{"formula": "Hf4ZnN2S", "sg": "P-6m2", "xc": "r2SCAN", "density of states N(E) averaged over approximately EF ± 0.4 eV [states/eV per atom]": 0.287}
{"formula": "B2 PdMn", "case": "Ag_Pd defect, on 1 of 16 sublattice sites", "xc": "r2SCAN", "density of states N(E) averaged over approximately EF ± 0.4 eV [states/eV per atom]": 0.483, "net spin magnetic moment per cell [Bohr magnetons]": 0.000, "highest spin moment of any atom [Bohr magnetons]": 4.183}